Calculated properties

AlScAgLiSe4 [Aem2] was studied in DFT-PBEsol, where its ΔE_f equals -0.93 eV per atom.

Ag2TiS3 [Cmc21] was studied in DFT-PBEsol, where its ΔE_f equals -0.65 eV per atom.

Experimentally, C (graphite, rhombohedral (β), R-3m) at ambient pressure has a = 2.46, c = 10.1 Å. Experimentally, C (hexagonal diamond (lonsdaleite, 2H), P63/mmc) at ambient pressure has a density of 3.52 g/cm³ (theoretical density from lattice constants). rhombohedral graphite (C) [R-3m] (at 2 GPa) was studied in r2SCAN+rVV10, where its lattice parameter a equals 2.453 Å, its c equals 9.651 Å, its mass density equals 2.379 g/cm³, its average nearest-neighbor distance equals 1.416 Å, its minimum distance from C to its nearest neighbors equals 1.416 Å and its distance from C to its farthest first-shell neighbor equals 1.416 Å.

Mn2P2O7 [C2/m] (on the lattice of Co2P2O7) was studied in DFT-HSE06, where its highest spin moment of any atom equals 4.602 Bohr magnetons.

Within DFT-PBEsol, Ti4K2O9 [C2/m] (+2.4% uniaxial strain along [010], other dimensions held) is found to have a m_h* (harmonic average over directions) of 4.429 mₑ, a total energy per atom referenced to zero strain of 4.853 meV/atom and a longitudinal stress in uniaxial tension (+) or compression (−) of 4.790 GPa.

Within DFT-PBEsol, ZrAl6 [C2/m] (on the lattice of TiAl6) is found to have an electronic DOS in a window of about ±0.2 eV centered on the Fermi energy of 0.591 states/eV per atom.

Within DFT-PBEsol, Ag3Cd [Pm-3m] is found to have a single-crystal elastic constant C44 of 49.28 GPa, a Poisson's ratio (Voigt–Reuss–Hill average) of 0.366, a longitudinal wave velocity of the polycrystalline aggregate of 3.784 km s⁻¹, a shear sound speed (polycrystalline) of 1.738 km s⁻¹ and a Θ_D (elastic) of 225.2 K.

CoRuSi [P4/nmm] (-1.5% biaxial strain in the (001) plane) was studied in DFT-PBEsol, where its calculated E_g equals 0.00 eV.

Within DFT-HSE06, BiPbRb [P6_3mc] (+2% biaxial strain in the (11-20) plane) is found to have a volume of 44.2 Å³/atom.

Sn6CoLa [P4/mmm] was studied in DFT-HSE06, where its volume equals 26.1 Å³/atom.

ordered La2GeS0.5Se0.5 [Cmmm] (at 0.5 GPa) was studied in SCAN, where its electronic DOS in a window of about ±0.2 eV centered on the Fermi energy equals 0.240 states/eV per atom.

Within rVV10, Mg6FeS6O2 [I4/mmm] is found to have a highest spin moment of any atom of 1.826 Bohr magnetons.

ZrReSe4 [Cmmm] (on the lattice of ReTiSe4) was studied in DFT (LDA), where its calculated E_g equals 0.00 eV.

Ga3AlNiCe [Cmcm] was studied in MACE-MPA-0 (machine-learned potential), where its lowest Γ-point phonon frequency excluding acoustic modes (imaginary reported as negative) equals 77.30 cm⁻¹.

Within DFT-HSE06, murchisite (Cr5S6) (remark: not the ground state) is found to have a calculated E_g of 0.00 eV.

In the lab, CdSe (wurtzite, P63mc) shows a band gap of 1.73 eV (at Γ). CdSe [P3_121] was studied in DFT-r2SCAN (remark: doubtful), where its calculated E_g equals 0.48 eV.

Within DFT-r2SCAN, PtNiCs4Se4 [Cm] (remark: doubtful: it includes the strain energy of another functional's geometry) is found to have a ΔE_f of -0.97 eV per atom.

MgCaSr2Cl8 [Cmmm] (-1% biaxial strain in the (100) plane) was studied in DFT-HSE06, where its distance from Cl to its farthest first-shell neighbor equals 2.883 Å and its ε_zz (z normal to the (100) plane) equals 0.516 %.

MgPb3Sn2Se6 [P3m1] (+2% uniaxial strain along [11-20]) was studied in DFT-HSE06, where its calculated minimum direct band gap equals 0.389 eV.

Al5N3Sb2 [I4/mmm] was studied in DFT-PBEsol, where its volume equals 15.0 Å³/atom.

Within DFT-PBEsol, Ba3Y4O9 [R3] (+2% biaxial strain in the (10-10) plane, other dimensions held) is found to have a m_h* (harmonic average over directions) of 1.405 mₑ, a total energy per atom referenced to zero strain of 9.392 meV/atom and an average in-plane stress (tensile positive) of 4.614 GPa.

PdMg2O3 [Immm] (+4.5% shear strain between [100] and [010]) was studied in MACE-MPA-0 (machine-learned potential), where its total energy per atom referenced to zero strain equals 4.496 meV/atom and its stress in shear equals 3.117 GPa.

Within DFT-HSE06, In2TiF6 [P-3m1] (+1.6% uniaxial strain along [1-100]) is found to have a lattice parameter a of 6.042 Å, a c of 4.895 Å, a mass density of 4.278 g/cm³, an average nearest-neighbor distance of 2.073 Å, a minimum distance from F to its nearest neighbors of 1.874 Å and a distance from F to its farthest first-shell neighbor of 1.875 Å.

C6N6O3 [P2_1/c] (at 6 GPa) was studied in rVV10 (remark: without LO-TO splitting), where its top zone-centre optical mode equals 2273 cm⁻¹.